crystal & method & interface energy per unit area [J/m²] \\
\hline
WSi2 on Si(001), with segregated Zn & DFT (r2SCAN) & 1.69 \\
ScGe in contact with SiGe (110) & DFT (r2SCAN) & 0.93 \\
Pt$_{3}$Ga in contact with Si (110) & DFT (r2SCAN) & -1.24 \\
RhO$_{2}$ in contact with Ge (111) & DFT (r2SCAN) & -2.23 \\
PtBi$_{2}$ in contact with 4H-SiC (0001) & DFT (r2SCAN) & 1.41 \\
TiNi$_{3}$ in contact with 4H-SiC (0001) & DFT (r2SCAN) & 1.41 \\
Os in contact with β-Ga$_{2}$O$_{3}$ (-201) & DFT (r2SCAN) & 3.56 \\
NiSi$_{2}$ in contact with Si (110), with interfacial Mo & DFT (r2SCAN) & 0.92 \\